We ran r2SCAN meta-GGA on a (10-10)-oriented YNb6Sn6 surface [P6/mmm, hexagonal] (terminated by YNb2Sn2 over 2 Sn and, on the other side, terminated by 2 Sn over 4 Nb) and found that its surface energy γ̄ (mean of top and bottom surfaces) is 1.67 J/m^2 and its average of the principal surface stresses (mean of both faces, tension positive) is 0.8 N/m.

We ran r2SCAN meta-GGA on the (10-11) surface of Sr5Al9 [R-3m] (ending in Sr over Al and, on the other side, ending in Sr over Sr and Al) and found that its surface energy γ̄ (mean of top and bottom surfaces) is 0.76 J/m^2 and its average of the principal surface stresses (mean of both faces, tension positive) is 0.6 N/m.